First-principles data

According to HSE06, the (1 0 0) facet of Au3Cu [I4/mmm] (thickness t = 5.9 Å) (remark: doubtful: it includes the strain energy of another functional's geometry) has a specific surface energy of 1.10 J m⁻².

According to r²SCAN, the (0 0 1) facet of CoGa2 [Cmcm] (thickness t = 22.4 Å) has a specific surface energy of 1.50 J m⁻².

According to PBEsol, the (1 0 0) facet of Ca2ZrO4 [Pbam] (thickness t = 8.5 Å) has a specific surface energy of 1.42 J m⁻².

At the optB86b-vdW level, the (1 0 0) facet of Ta4Mo3 [C2/m] (thickness t = 5.1 Å) (remark: doubtful: it includes the strain energy of another functional's geometry) shows a specific surface energy of 3.22 J m⁻².